crystal  space group  theory  remark  result
Ta3NbP4  C2  HSE03  doubtful: it includes the strain energy of another functional's geometry  mixing enthalpy with respect to I41md NbP and I41md TaP -0.904 meV/atom
Y₂InGa₉N₁₂  #1  r2SCAN  -  mixing enthalpy with respect to Pm InGa₃N₄ and Pm YGa₃N₄ -0.881 meV/atom